Simulation summary

Within GGA-PBEsol, monoclinic O7 Sr2 Ta2 (space group C2/m) is found to have a calculated band-gap energy of 4.50 eV. Experiment gives O7 Sr2 Ta2 (Cmcm) a band gap of 4.5 eV.